Calculated properties

## Ba2Zn5Ga3 (space group P-4m2)
r2SCAN results
real dielectric function ε<sub>1</sub>(633 nm): -4.7
dielectric loss factor ε″ at 633 nm wavelength: 23

## Sc<sub>2</sub>SeO<sub>6</sub> (space group No. 150)
r2SCAN shifted to the HSE06 gap results
n<sub>o</sub>(589 nm): 2.02
refractive index for 589 nm light polarised parallel to the c-axis: 1.99

## CdCs<sub>3</sub>Cl<sub>5</sub> (space group No. 140)
r2SCAN+rVV10 results
avg. Bader vol. (Cs): 37.5 Å^3
avg. Bader vol. (Cd): 19.6 Å^3
avg. Bader vol. (Cl): 35.5 Å^3

## AuRbBr<sub>3</sub> (space group No. 12)
HSE06 results
theoretical VBM–CBM gap: 0.77 eV

## VLi<sub>2</sub>NaS<sub>4</sub> (space group No. 121)
r2SCAN shifted to the HSE06 gap results
n<sub>o</sub>(589 nm): 2.56
refractive index for 589 nm light polarised parallel to the c-axis: 2.60

## Bi<sub>2</sub>AuSr<sub>2</sub> (space group No. 12)
r2SCAN+rVV10 results
plasma frequency ω<sub>p</sub>: 1.45 eV
√⟨v_F²⟩: 4.52 ×10⁵ m/s
electrical resistivity times electron MFP: 116 ×10⁻¹⁶ Ω m²
smallest principal plasma frequency: 0.95 eV
highest plasma frequency ω<sub>p</sub> in any direction: 1.68 eV
ρ<sub>0λ</sub> along the best axis: 91.7 ×10⁻¹⁶ Ω m²

## YInTe2 (space group R-3m)
r2SCAN+rVV10 results
NN Y–Te separation: 3.09 angstrom
NN In–Te separation: 3.37 angstrom

## PtPd<sub>4</sub>Mg<sub>5</sub> (space group No. 123)
r2SCAN results
Fermi-level density of states g(E<sub>F</sub>) in the presence of SOC: 0.33 per eV per atom

## Ni<sub>4</sub>MgSr (space group No. 216)
r2SCAN results
ε<sub>2</sub>^inter(3 eV): 8.7
ε<sub>2</sub>^inter(5 eV): 5.6

## EuPbBr<sub>4</sub> (space group No. 166)
r2SCAN+rVV10 results
magnitude of m<sub>s</sub>(Eu) with SOC: 6.84 μ_B
total spin mag. moment incl. SO coupling: 6.94 μB per formula unit

## ZnPt<sub>9</sub>Pd<sub>2</sub> (space group No. 123)
r2SCAN results
plasma frequency ω<sub>p</sub>: 5.30 eV
√⟨v_F²⟩: 3.57 ×10⁵ m/s
electrical resistivity times electron MFP: 7.38 ×10⁻¹⁶ Ω m²
smallest principal plasma frequency: 4.32 eV
highest plasma frequency ω<sub>p</sub> in any direction: 5.72 eV
ρ<sub>0λ</sub> along the best axis: 6.57 ×10⁻¹⁶ Ω m²

## BaSrCuGe3 (space group Fmmm)
r2SCAN results
E<sub>f</sub>: -0.61 eV/atom

## C4H10N8O8 (space group P21/c)
r2SCAN+rVV10 shifted to the HSE06 gap results
long-wavelength limit of the optical refractive index n<sub>∞</sub>: 1.73
ε<sub>inf</sub>: 2.98
RI at 589 nm: 1.76
zero-frequency electronic birefringence Δn(0): 0.228
optical birefringence at 589 nm: 0.245
Abbe number (ν<sub>d</sub>): 28

## Ga<sub>2</sub>Mg<sub>4</sub>La (space group No. 136)
r2SCAN results
E<sub>f</sub>: -0.34 eV/atom

## Zn2GeS4 (space group I-42m)
r2SCAN results
m<sub>e</sub>* (DOS): 0.42 m₀
CB effective density of states at 300 K: 6.7e+18 cm⁻³
spacing of the two lowest CBs: 0.71 eV
effective mass of holes: 1.2 m₀
DOS effective mass m*<sub>DOS</sub> (holes): 2.7 m₀
effective valence band density of states (300 K): 1.1e+20 cm⁻³

## CsIrWO6 (space group Imma)
r2SCAN results
n(Cs 5p) per atom summed over filled states: 6.0
centroid of the occupied Cs 5p PDOS (E<sub>F</sub> = 0): -7.51 eV
n(Ir 5d) per atom summed over filled states: 6.3
centroid of the occupied Ir 5d PDOS (E<sub>F</sub> = 0): -4.58 eV
n(W 5d) per atom summed over filled states: 3.1
centroid of the occupied W 5d PDOS (E<sub>F</sub> = 0): -5.69 eV